[DFT (PBEsol)] BaLa2Se3(10-10) surface (#164), thickness t = 3.8 Å: surface energy = 1.06 J/m2
[SG4] Sc3Pd2Ni (P-3m1), (10-10) surface, 11.8 Å film (remark: doubtful: it includes the strain energy of another functional's geometry): surface energy = 1.59 J/m2
[PET-MAD-S 1.6 (machine-learned potential)] SrCu2Sn(11-20) surface (#166), thickness t = 4.4 Å: surface energy = 0.88 J/m2
[DFT (r2SCAN)] CrWCN(11-20) surface (#156), thickness t = 8.4 Å (remark: doubtful: it includes the strain energy of another functional's geometry): surface energy = 3.10 J/m2